DFT results

r2SCAN+SOC gives TaNbVN3 (space group Cm) a volume per atom of 10.1 Å³/atom.
DFT-PBEsol gives Cu2SiS2Te (space group Imm2) (at 12 GPa) a volume per atom of 17.5 Å³/atom.
DFT-PBEsol gives MgZnO2 (space group P-4m2) (-1% uniaxial strain along [001]) a volume per atom of 11.8 Å³/atom.
r2SCAN+D3(BJ) predicts that NbVO5 (space group P21/m) has a volume per atom of 12.0 Å³/atom.